{"formula": "Hf(C2H2O3)(H2O)6²⁺ (aq)", "case": "dodecahedral, singlet, ligand bound by 1 alcohol O and 1 carboxyl O; ligand, in any protonation state: glycolate", "xc": "B3LYP-D4/C-PCM with 12 explicit outer waters", "d_mean(Hf–O_alc) [Å]": 2.050, "mean hafnium–carboxyl oxygen bond length [Å]": 2.189, "average hafnium–water bond length [Å]": 2.269, "number of solute–H···OH₂ hydrogen bonds to the outer waters": 10, "number of hydrogen bonds accepted from outer-sphere water molecules": 4}
{"formula": "Hf(C3H4O3)(OH)4²⁻ ion in water solution", "case": "octahedral, singlet, ligand bound by 1 alcohol O and 1 carboxyl O; ligand, in any protonation state: L-lactate", "xc": "B3LYP-D4/C-PCM with 12 explicit outer waters", "d_mean(Hf–O_alc) [Å]": 2.081, "mean hafnium–carboxyl oxygen bond length [Å]": 2.235, "mean Hf–O(hydroxido) bond length [Å]": 2.097, "number of solute–H···OH₂ hydrogen bonds to the outer waters": 2, "number of hydrogen bonds accepted from outer-sphere water molecules": 10}